Calculated properties

| crystal | symmetry | case | theory | remark | result |
|---|---|---|---|---|---|
| hydrolysis in liquid water of the Si–C linkage of a Si(CH3)3-CH3 cluster representing a low-dielectric-constant organosilicate | - | 3 further explicit waters, in pure water, dissociative path | ωB97M-V/SMD//B3LYP-D4 | this method missed its lab check; the change with temperature is unreliable | maximum Gibbs energy rise from the reactants or any minimum to a later transition state at 80 °C 224.1 kJ mol⁻¹; base-10 logarithm of the per-bond Eyring rate (s⁻¹) in neat water at 80 °C -20.3; maximum Gibbs energy rise from the reactants or any minimum to a later transition state at 160 °C 234.6 kJ mol⁻¹; base-10 logarithm of the per-bond Eyring rate (s⁻¹) in neat water at 160 °C -15.3 |
| cubic Al3 Sc1 | Pm-3m | isolated [110] wire in vacuum, 1.16 nm in diameter,, wire stoichiometry Al27Sc9, 36 atoms in the 1D unit cell, temperature 300 K, axial current flow | DFT (r2SCAN) | not checked against measurements | ballistic conductance at E − EF = -0.2 eV 6.36 G₀; ballistic conductance at E − EF = -0.1 eV 5.92 G₀; ballistic conductance at E − EF = +0.1 eV 4.80 G₀; ballistic conductance at E − EF = +0.2 eV 4.45 G₀ |
| gaseous BMe2Br | - | name: bromodimethylborane | ωB97M-V without VV10//ωB97X-D3(BJ) | not checked against measurements | mean static electronic polarizability volume α′ 9.23 Å³ |
| α-cristobalite SiO2(101) with 4.9 Q3 silanols (single Si-OH) per nm² | - | reaction O-Hf(NEtMe)3* + H2Se → O-Hf(NEtMe)2(SeH)* + HNEtMe (co-reactant's ligand exchange; following O-H* + Hf(NEtMe)4 → O-Hf(NEtMe)3* + HNEtMe; the grafted Hf is bonded to one O and one OH of the surface), 1.63 nm² slab cell | r2SCAN+rVV10 | - | net charge of the reacting Hf atom from Bader analysis of the transition state 2.53 e; net charge of the reacting N atom from Bader analysis of the transition state -1.20 e; net charge of the reacting Se atom from Bader analysis of the transition state -0.34 e; net charge of the reacting H atom from Bader analysis of the transition state 0.27 e |
| clean, 2×1-reconstructed (001) face of silicon | - | band of the symmetric Si-Cl stretch of Cl bonded to Si (mixed with the motion of the slab's own bonds; Si-Si stretch of Si bonded to two Cl and two Si; one mode per cell) at the reacting site after the step SiCl2(g) → SiCl2* (at the two atoms of one dimer (bare Si and bare Si)), lateral cell size 2.4 nm² | DFT-PBEsol | the product may have lower forms | average length of the bonds undergoing the stretching vibration 2.056 Å |
| bare TiN(100) | - | reaction Ru(tmm)(CO)3 → Ru(tmm)(CO)2* + CO* (Ru(tmm)(CO)3 = tricarbonyl(trimethylenemethane)ruthenium) at a full inhibitor layer of butanal (bound by butanal → C4H7O* + ½ H2; 5.6 per nm²), 1.78 nm² cell, gas at 10 Pa | transition-state theory on optB88-vdW//r2SCAN+rVV10 | not checked against measurements; a higher saddle may lie on the way; from a constrained structure, not a true saddle; its electronic state is in doubt; the inhibitors move aside, over an unknown barrier; with estimated vibrations | Arrhenius activation energy of the surface reaction starting from the adsorbed state at 250 °C 2.37 eV; log10 of the first-order rate constant for reaction of the adsorbed species, in s⁻¹, at 250 °C -11.5; log10 of the site-normalised forward rate (s⁻¹) at 250 °C, reverse step neglected -19.7 |
| surface reaction Rh(acac)3(ads) → Rh(acac)2(ads) + acac(ads) on Rh(111) at an initial Si coverage of 10.2 nm⁻² | - | 1.57 nm² cell, acac: acetylacetonate | optB88-vdW//rev-vdW-DF2 | the same calculation in rev-vdW-DF2 missed its lab check on clean surfaces' barriers; the saddle is mainly another motion than the bond's breaking; the clean surface's value is doubtful | transition-state destabilization relative to the clean surface, both energies referenced to the gas (positive = less stable) 0.01 eV |
| single Co adatom on the Mo(110) surface whose outermost layer is one-quarter Si | - | - | transition-state theory on RPBE with r2SCAN+rVV10's prefactor | not checked against measurements; functionals disagree on its spin; the added element's arrangement is assumed | per-path rate constant for hopping in the lowest-barrier direction at 25 °C 26 s⁻¹; per-path rate constant for hopping in the lowest-barrier direction at 100 °C 4800 s⁻¹; per-path rate constant for hopping in the lowest-barrier direction at 250 °C 1.8e+06 s⁻¹; per-path rate constant for hopping in the lowest-barrier direction at 400 °C 5e+07 s⁻¹ |
| Hf0.5Zr0.5O2 (polar orthorhombic, No. 29) doped with Sc on 6.25% of cation sites and F on 3.12% of anion sites | - | at zero stress, single quasirandom Hf15Zr15Sc2O62F2 supercell without domain walls, tensor axes: 1 long axis, 3 along P (P = 0 in fluorite) | DFT (LDA) | not checked against measurements | elastic modulus C11 409 GPa; elastic modulus C22 398 GPa; elastic modulus C33 386 GPa; elastic modulus C23 136 GPa; elastic modulus C13 129 GPa; elastic modulus C12 165 GPa |
| non-crystalline In–Ga–Zn oxide with [In]:[Ga]:[Zn] = 1:3:6 | - | Zn atom (bonded to 4 O; 3.10 Å from the defect) at an O vacancy holding two H (charge +2; as one H on metal and a hydroxyl; the missing O was bonded to 1 Ga and 3 Zn; nearest metals Ga at 1.8 Å, Zn at 2.1 Å, Zn at 2.3 Å, Zn at 2.8 Å and Zn at 3.3 Å) | DFT (r2SCAN) | such values missed their lab check; a learned potential made the glass; the structure isn't a minimum in HSE06 | ⁶⁷Zn quadrupolar coupling constant C_Q 32.9 MHz; electric field gradient asymmetry parameter 0.72 |
| gas-phase dissociative ionization e⁻ + ZnEt(CF3) → Zn(CF3) + C2H5⁺ + 2 e⁻ | - | - | ωB97M-V//ωB97X-D3(BJ) | not checked against measurements | Eth (thermochemical, 0 K) 10.91 eV |
| Zr in place of Hf at the 180° domain wall on (100) in polar orthorhombic (Pca21) HfO2 | - | with the tetragonal pattern reversed and the polar layers in register, charge 0, defect at (0, 0, 0) of the non-polar parent's cell, one defect per 51 Å² of wall | LDA on r2SCAN+rVV10 geometries | not checked against measurements | binding energy between defect and domain wall, Eb > 0 for attraction 0.029 eV; energy difference between the two domains (absolute value) 0.000 eV |
| SiO2 on biaxially strained Si0.75Ge0.25(001) (in-plane lattice constant of Si) | - | Si dangling bond (backed by two Si and one Ge, a model of the Pb1 centre) near the interface, 1.0 Å into the Si0.75Ge0.25 from interface 1, total charge -1, reaction: Si-H + H in a bond of the channel → bare Si + H2 | HISS | one path at one site in one model; the bonds that change differ from those named; the products have a lower arrangement; the same calculation in HSE06 missed its lab check | activation energy of the reverse reaction 1.24 eV |
| dissociative attachment of a free electron to LaOF (gas phase, products LaF⁻ and O) | - | - | CCSD(T)//ωB97X-D3(BJ) | not checked against measurements | Eth (thermochemical, 0 K) 6.54 eV |
| gaseous HCN | - | name: hydrogen cyanide | ωB97M-V//ωB97X-D3(BJ) | - | energy of the optimised cation relative to the vertically ionised molecule -0.20 eV |
| pair of neutral Ge and Cd atoms in vacuum | - | lowest electronic state found, relative to the separated-atom limit | scalar-relativistic r2SCAN | not checked against measurements | potential energy of interaction with the atoms 2.4 Å apart -0.801 eV |
| a-InGaZnO4 model prepared by cooling at 3 K/ps | - | O atom (bonded to 2 Ga and 1 Zn; to 3 Ga without the defect; 2.70 Å from the defect) at an O vacancy (charge +2; the missing O was bonded to 1 In, 1 Ga and 2 Zn; nearest metals Zn at 2.1 Å, Zn at 2.3 Å, In at 2.5 Å, Zn at 3.0 Å and Ga at 3.1 Å) | HSE06 on r2SCAN geometries | such values missed their lab check; a learned potential made the glass; includes a lasting rearrangement of the glass | C_Q (e²qQ/h) of ¹⁷O 3.70 MHz |
| the gas-phase reaction CH3C(O)OH + Si(CH3)(OSiH3)3 → CH4 + Si(OSiH3)3(OC(O)(CH3)) | - | second reactant: a molecular model of a methyl; surface modeled: a low-k organosilicate | ωB97M-V//ωB97X-D3(BJ) | - | Eckart-barrier tunneling enhancement factor at the highest saddle point at 100 °C 2.8; Eckart-barrier tunneling enhancement factor at the highest saddle point at 200 °C 1.8; Eckart-barrier tunneling enhancement factor at the highest saddle point at 300 °C 1.5; Eckart-barrier tunneling enhancement factor at the highest saddle point at 400 °C 1.3 |
| gaseous SiCl2(NCO) | - | name: dichloro(isocyanato)silicon | ωB97M-V//ωB97X-D3(BJ) | - | Si 3p character of the vertically ionized orbital 33 %; Si 3s character of the vertically ionized orbital 25 %; Cl 3p character of the vertically ionized orbital 25 %; N 2p character of the vertically ionized orbital 6 %; weight of the vertical-ionisation hole orbital outside the span of the occupied free-atom shells 4 %; r_rms (ionized orbital, vertical ionization) 1.9 Å |
| a-Al2O3 (7.2 OH/nm²) | - | reaction [C2H5O]* + MoOCl4 → Cl* + [C2H5O]MoOCl3 at a full inhibitor layer of ethanol (bound by EtOH + OH* → C2H5O* + H2O; 5.4 per nm²), less one molecule per cell,, 10 Pa gas pressure, 1.11 nm² cell | transition-state theory on r2SCAN+rVV10 | not checked against measurements; an unconfirmed saddle; one patch of a glass that a learned potential made; the slab has a lower form; with estimated vibrations | Arrhenius activation energy of the surface reaction starting from the adsorbed state at 400 °C 0.54 eV; log10 of the forward prefactor in s⁻¹ at 400 °C, with the adsorbed state as the initial state 13.2; log10 of the first-order rate constant for reaction of the adsorbed species, in s⁻¹, at 400 °C 9.2; log10 of the reaction probability per impingement at T = 400 °C -2.2 |
| 3R-MoS2 | R3m | Mg on Mo's site | r2SCAN+rVV10 with HSE06 band edges | a lower state may be missing | transition level ε(-/0) measured from the VBM 0.30 eV; transition level ε(-/0) measured down from the CBM 1.13 eV; transition level ε(2-/-) measured from the VBM 0.87 eV; transition level ε(2-/-) measured down from the CBM 0.56 eV |
| cubic Pt | Fm-3m | under (111)[-1-12] shear, all other stress components relaxed | DFT (r2SCAN) | this method missed its lab check; a lower, probably false magnetic state was set aside; sensitive to the electronic smearing; in r2SCAN an instability sets in before the peak | ideal shear strength τ_max (first peak of true stress vs. strain) 4.05 GPa; ratio of ideal shear strength to shear modulus 0.089 |
| an O vacancy with added 2 H near the interface of HfO2 on Si(001) | - | 0.3 Å into the amorphous HfO2 from interface 1, the upper (001) face of Si against HfO2 | TASK | one site in one model; one charge is only metastable; the same calculation in HSE06 missed its lab check | defect level (+1/0) above EV of silicon -1.52 eV |
| reaction PtBr(CO)(g) + e⁻ → Pt(CO)⁺(g) + Br⁻(g) + e⁻ | - | - | ωB97M-V//ωB97X-D3(BJ) | not checked against measurements | Eth (thermochemical, 0 K) 8.39 eV |
| amorphous ternary oxide containing indium and gallium in a mole ratio of 1 to 1 | - | O atom (bonded to 2 In and 1 Ga at 1.85 to 2.13 Å), sample 2, generated by quenching, no defect introduced | LAK on r2SCAN geometries | such values missed their lab check; a learned potential made the glass | C_Q (e²qQ/h) of ¹⁷O 4.96 MHz |
| the gas-phase dissociation MoCpMe(CO) → MoMe(CO) + Cp | - | - | B2GP-PLYP-D3(BJ)//ωB97X-D3(BJ) | not checked against measurements; a ground state's spin is unsure | bond cleavage energy at 0 K 4.22 eV |
| Er-doped polar orthorhombic HfO2 (Pca2₁) with Er on 6.25% of cation sites and charge-compensating vacancies on 1.56% of O sites | - | zero stress, single Hf30Er2O63 SQS cell, homogeneous polarization switching with polar and spacer layers interchanged | DFT-PBEsol | not checked against measurements | ΔE between final and initial polarization states, E_final − E_initial, with dopants kept on their original sites 15.7 meV per formula unit; Ps along c (ΔP/2) 49.5 μC/cm² |
| pair of neutral Si and Hf atoms in vacuum | - | lowest state found, E_int/Vnn, with Vnn the nuclear repulsion energy | scalar-relativistic r2SCAN | not checked against measurements; lacks spin-orbit coupling, which matters here | screening function at an interatomic distance of 1.5 Å 0.00123; screening function at an interatomic distance of 1.6 Å 0.000766; screening function at an interatomic distance of 1.8 Å 0.000122; screening function at an interatomic distance of 2 Å -0.000243; screening function at an interatomic distance of 2.2 Å -0.000415 |
| non-crystalline In–Ga–Zn oxide with [In]:[Ga]:[Zn] = 1:1:2 | - | O atom (neighbours Ga at 1.89 Å (which has 5 O), Zn at 1.97 Å (4 O), Zn at 2.08 Å (5 O), In at 2.18 Å (5 O)), sample 4, generated by quenching, no defect introduced | LAK ΔSCF on r2SCAN geometries | not checked against measurements; a learned potential made the glass | EB(O 1s) − ⟨EB(O 1s, defect-free film)⟩ -0.62 eV |
| InAs | F-43m | Ti on In's site at the antiphase boundary on (110), after sliding sideways from the ideal structure, charge +1 | DFT (r2SCAN) | not checked against measurements; the reference site may not be converged | E_seg at the site nearest the fault plane, negative for binding 0.657 eV; segregation energy at the lowest-energy site near the fault (negative = bound) 0.024 eV |
| gaseous AlHPh | - | name: hydrido(phenyl)aluminium | ωB97M-V//ωB97X-D3(BJ) | not checked against measurements | VIE 7.17 eV; adiabatic ionization energy 6.32 eV; VEA 0.84 eV; adiabatic electron affinity (AEA) 1.28 eV; negative-ion vertical detachment energy 1.57 eV |
| O₂Si≡Si• centre near the SiO2/Si(110) interface | - | 1.4 Å into the amorphous SiO2 from interface 1, total charge 0, reaction: Si-H + HF → Si-F + H2 | hybrid DFT (HSE06) | one path at one site in one model; the products have a lower arrangement; not checked against measurements | activation energy of the reverse reaction 2.06 eV; reaction energy (negative = exothermic) -0.50 eV |